r²SCAN+rVV10 gives Rb2TiSe2S [P-1] a slope of E_g versus pressure of -34.8 meV/GPa, a calculated bandgap volume deformation potential α_V of 0.62 eV, a calculated slope of the minimum direct gap vs. ln(V/V_0) of 0.57 eV and a bulk modulus (K) of 17.7 GPa. r2SCAN predicts that Mg6 S8 Zr1 [Fm-3m, #225] has a m_e* of 0.98 m₀.